{"compound": "CdZnSnO4", "space_group": "P2/m", "method": "MACE-MPA-0 (machine-learned potential)", "lowest zone-center optical phonon frequency (negative if imaginary) [cm-1]": 37.49}